Calculated properties

crystal	space group	functional	remark	formation energy [eV per atom]	measured
MgLa2HfO6	R-3	r²SCAN+D3(BJ)-ATM	-	-3.66	-
Rb2TeO3	P321	MACE-MPA-0 (machine-learned potential)	-	-1.64	-
hexagonal HfCuIn	No. 194	r2SCAN	-	-0.18	-
monoclinic YIn2AlN4	No. 6	PBEsol	-	-0.69	-
tetragonal Ti3MoRu2	No. 123	r2SCAN	-	-0.58	-
B7NP6	I-4m2	r2SCAN	-	-0.39	-
monoclinic LiSeS7	No. 8	r²SCAN+D3(BJ)	-	-0.22	-
tetragonal AgIn2	No. 129	r²SCAN+SOC	doubtful: it includes the strain energy of another functional's geometry	0.00	-
monoclinic NaZrPO5	No. 15	r²SCAN+D3(BJ)	doubtful: it includes the strain energy of another functional's geometry	-2.97	-
cubic ScNiAs	No. 216	PBEsol	-	-1.03	-
BaPbHfZrO6	Cm	LDA	doubtful: it includes the strain energy of another functional's geometry	-3.31	-
monoclinic Y2AgF8	No. 12	r2SCAN	-	-3.53	-
monoclinic Hf3TaS6Te2	No. 12	r²SCAN+D3(BJ)	-	-1.46	-
hexagonal WSe2	No. 186	r²SCAN+D3(BJ)	-	-0.61	WSe2 (P63/mmc): formation enthalpy -185.3 kJ/mol (298 K)
tetragonal Mo3Si2	No. 127	PBEsol	-	-0.32	-
cubic Sn3P4	No. 215	PBEsol	-	0.06	-